DFT results

formula	space group	case	functional	remark	result
monoclinic (P21/c) HfO2 with Ba on 3.12% of the cation sites and compensating vacancies on 1.56% of the O sites	-	clamped to the polar phase's (111) plane at +2% biaxial strain, in its own lowest orientation, one quasi-random Hf31BaO63 cell	r²SCAN+rVV10	not checked against measurements	mean static permittivity (at fixed strain) 18.5; static permittivity normal to the film (at fixed strain, with its long axis at about 55° to the film's normal, its twofold axis at about 55° to the film's normal and the normal within its obtuse angle) 19.7; mean optical permittivity 4.70; lowest principal static permittivity (at fixed strain) 15.6; middle principal static permittivity (at fixed strain) 19.7; highest principal static permittivity (at fixed strain) 20.2
Al(acac)I* → AlI* + acac* on the Al/Rh-terminated RhAl(110) surface	-	acac: acetylacetonate	RPBE//rev-vdW-DF2	this method puts whole depositions too far uphill; a pose with a barely broken bond is lower	reaction energy (each species adsorbed separately) 1.57 eV
RuSi (ruthenium monosilicide)	Pm-3m, No. 221	brittle cleavage parallel to the (111) crystallographic plane, cut between atomic planes 0.84 Å apart, with Ru outermost on one side and Si on the other	r²SCAN+rVV10 on r²SCAN geometries	not checked against measurements	relaxed work of separation (both faces together, in the 1×1 cell) 4.87 J/m²; rigid work of separation (both faces together, unrelaxed) 5.45 J/m²; peak traction (in rigid separation, estimated at r2SCAN's peak opening) 33.4 GPa
single Cr atom on freestanding GaS monolayer with one S vacancy in the top S layer	-	-	HSE06+rVV10 on r²SCAN+rVV10 geometries	the same calculation in r2SCAN+rVV10 missed its lab check	binding energy (at its deepest site, against the free atom, positive if bound) 2.30 eV; energy relative to the free atom (at the transition state for passing through) 0.67 eV; energy relative to an adatom on the pristine sheet (at its deepest site) -1.62 eV; energy relative to an adatom on the pristine sheet (at the transition state for passing through) 1.36 eV
neutral Zr atom interacting with a neutral I atom in vacuum	-	lowest electronic state found, classical scattering by the repulsive part of the potential, by centre-of-mass energy	scalar-relativistic CCSD(T)	not checked against measurements; less sure, as one determinant describes the pair poorly	momentum-transfer cross section (at 100 eV) 5.82 Å²; momentum-transfer cross section (at 300 eV) 3.57 Å²; momentum-transfer cross section (at 1000 eV) 1.91 Å²; momentum-transfer cross section (at 3000 eV) 1.03 Å²
surface step TaCl₂* + H* ⟶ TaCl* + HCl* on Al₃Ta(110) terminated by Al	-	-	optB88-vdW//rev-vdW-DF2	the same calculation in rev-vdW-DF2 missed its lab check; only an estimate, as no saddle converged	activation barrier from the separately adsorbed reactants 2.00 eV
an isolated pair of neutral Sr and Tl atoms	-	lowest electronic state found, classical scattering by the repulsive part of the potential, by centre-of-mass energy	scalar-relativistic r²SCAN	not checked against measurements	momentum-transfer cross section (at 100 eV) 5.64 Å²; momentum-transfer cross section (at 300 eV) 3.54 Å²; momentum-transfer cross section (at 1000 eV) 2.02 Å²; momentum-transfer cross section (at 3000 eV) 1.11 Å²
IrAl	Pm-3m, No. 221	one N atom captured by the Ir monovacancy, N next to 4 Al and 1 Ir	PBEsol on rescaled r²SCAN geometries	not checked against measurements; the real crystal is probably full of vacancies, unlike this ideal one	binding energy of interstitial N to the vacancy (positive if they attract, without zero-point energy) 2.30 eV; binding energy of interstitial N to the vacancy (positive if they attract, with zero-point energy from r2SCAN) 2.30 eV